DFT results

We ran r2SCAN+rVV10 on a surface O atom (bonded to 3 Al, and to Hf of the adsorbate; 1.3 Å below the adsorbate-free surface's top heavy atom) beside intact adsorbed HfCl4 on hydroxylated α-Al2O3(1-102), with 4.1 terminal OH and 4.1 bridging OH per nm² (coverage 0.82 per nm²) (remark: a bond of the surface opens) and found that its shortest O-Al bond distance is 1.85 Å, its largest bond length d(O–Al) is 2.08 Å and its bond length between surface O and adsorbate Hf is 2.21 Å.